Calculated properties

tetragonal Ca2ZnAsN (No. 123)
functional: DFT-HSE06
net spin moment: 0.00 μB/atom

pyrochlore Tm2Sn2O7
functional: DFT-r2SCAN
remark: 4f moments left out
net spin moment: 0.00 μB/atom

orthorhombic TaRuSi (No. 46)
functional: DFT-r2SCAN
net spin moment: 0.00 μB/atom

monoclinic OsSb4 (No. 12)
functional: DFT-r2SCAN
net spin moment: 0.00 μB/atom